Crystal	Symmetry	Method	Result
K2NaH2IO6·4H2O	P-1	HSE06	calculated least direct gap 4.76 eV; calculated band gap with spin-orbit coupling 4.76 eV; calculated least direct gap with spin-orbit coupling 4.76 eV
monoclinic Tl2Cd2TeO6	C2/m	HSE06	calculated least direct gap 2.54 eV; calculated band gap with spin-orbit coupling 2.08 eV; calculated least direct gap with spin-orbit coupling 2.47 eV
tetragonal Na2AgBr2Cl	I4/mmm	HSE06	calculated least direct gap 4.74 eV; calculated band gap with spin-orbit coupling 3.58 eV
trigonal Ag2Zr(PO4)2	P-3	HSE06	calculated least direct gap 4.87 eV; calculated band gap with spin-orbit coupling 4.71 eV
tetragonal SrCa2Ti2O7	P4_2/mnm	r2SCAN	calculated least direct gap 2.47 eV
tetragonal K3MgBr5	I4/mcm	HSE06	calculated least direct gap 4.97 eV; calculated band gap with spin-orbit coupling 4.74 eV
tetragonal Cs2PdBr4	P4/mmm	HSE06	calculated least direct gap 2.82 eV; calculated band gap with spin-orbit coupling 2.68 eV; calculated least direct gap with spin-orbit coupling 2.68 eV
cubic Fr2TlLaCl6	Fm-3m	r²SCAN+rVV10	calculated least direct gap 4.15 eV; calculated band gap with spin-orbit coupling 4.02 eV; calculated least direct gap with spin-orbit coupling 4.08 eV